DFT results

Ni5Fe4S4 (I4/m) by r²SCAN → average volume per atom 13.4 Å³ per atom